Task: estimate the r2SCAN result for Ru2ZrSi [Fm-3m].
Answer: energy above the ground-state hull 0.0 meV per atom, E_coh per atom 6.53 eV atom⁻¹ and theoretical density 9.06 g/cm³

Q: What does r2SCAN give for LaAu₄ [I4/mmm]?
A: The unscreened plasma frequency is 5.32 eV, the Fermi velocity v_F (rms) is 9.08 ×10⁵ m/s, the product of electrical resistivity ρ and carrier mean free path λ is 16.0 ×10⁻¹⁶ Ω m², the minimum plasma frequency is 4.66 eV, the highest plasma frequency ω_p in any direction is 5.62 eV and the ρλ product along the best axis is 14.5 ×10⁻¹⁶ Ω m².

Task: estimate the r2SCAN result for Ba₂ZrTaS₆ [P2₁/c].
Answer: E_f -1.92 eV atom⁻¹

Task: estimate the r2SCAN+rVV10 result for Cu₂NpI₆ [C2/m].
Answer: total DOS at the Fermi energy calculated with SOC 0.67 per eV per atom